DFT results

RPBE on rescaled r2SCAN geometries run on ZrSi2 (Cmcm), bound Cl–vacancy pair, with the vacancy on the Zr site,, Cl in a Zr vacancy surrounded by 3 Zr and 7 Si, Si host atoms displaced from ideal sites, vacancy creation included, Cl supplied by HCl decomposition to H2, removed Zr to pure Zr (remark: not checked against measurements) finished: solution energy without ZPE correction = 6.17 eV, zero-point-corrected dissolution energy (zero-point term from r²SCAN) = 6.16 eV